Simulation summary

According to DFT-r2SCAN, Ti8NH2 (space group P-3m1) has a ρ_calc of 4.47 g/cm3, a ΔE vs. competing phases of 48 meV per atom, a cohesive energy per atom of 4.77 eV/atom and a D(E_F) of 0.90 per eV per atom.
According to DFT-r2SCAN, Ti2AsTe2 (space group R-3m, #166) has a ρ_calc of 5.91 g/cm3, a ΔE vs. competing phases of -3 meV per atom, a cohesive energy per atom of 4.28 eV/atom and a D(E_F) of 0.45 per eV per atom.
At the DFT-r2SCAN level, C14 NbMn2 (NSP calculation) shows a ρ_calc of 8.69 g/cm3, a cohesive energy per atom of 4.14 eV/atom and a D(E_F) of 1.525 per eV per atom.
According to DFT-r2SCAN, Y3U2Ru4 (space group C2/m, #12) has a ρ_calc of 9.56 g/cm3, a ΔE vs. competing phases of 46 meV per atom, a cohesive energy per atom of 5.83 eV/atom and a D(E_F) of 0.64 per eV per atom.
According to DFT-r2SCAN, V5Ge2B (space group I4/mcm) has a ρ_calc of 6.88 g/cm3, a ΔE vs. competing phases of 49 meV per atom, a cohesive energy per atom of 5.16 eV/atom and a D(E_F) of 0.54 per eV per atom.
At the DFT-r2SCAN level, Sr7CuTi6Ir2O24 (space group Cm, #8) shows a ρ_calc of 6.03 g/cm3, a ΔE vs. competing phases of 50 meV per atom, a cohesive energy per atom of 6.06 eV/atom and a D(E_F) of 0.10 per eV per atom.
According to rev-vdW-DF2, NdRhBr (space group R-3m, #166) has a ρ_calc of 6.55 g/cm3, a ΔE vs. competing phases of 27 meV per atom and a D(E_F) of 0.15 per eV per atom.
According to DFT-r2SCAN, ordered ZrI1.5Br0.5 (space group Pmn2_1, #31) has a ρ_calc of 5.46 g/cm3, a ΔE vs. competing phases of 9 meV per atom and a cohesive energy per atom of 3.89 eV/atom.
According to DFT-r2SCAN, Cs3AuSi4 (space group Pmmn) has a ρ_calc of 4.14 g/cm3, a ΔE vs. competing phases of -33 meV per atom and a cohesive energy per atom of 3.25 eV/atom.
At the DFT-r2SCAN level, GdFeB4 (space group Pbam, #55) shows a ρ_calc of 7.27 g/cm3, a ΔE vs. competing phases of -2 meV per atom, a cohesive energy per atom of 6.12 eV/atom and a D(E_F) of 0.20 per eV per atom.
At the DFT-r2SCAN level, Mg(BF4)F (space group C2/c, #15) shows a ρ_calc of 2.67 g/cm3, a ΔE vs. competing phases of 16 meV per atom and a cohesive energy per atom of 5.12 eV/atom.
According to r2SCAN+U, CrVMoO7 (space group P-1, #2) has a ρ_calc of 3.70 g/cm3 and a ΔE vs. competing phases of 5 meV per atom.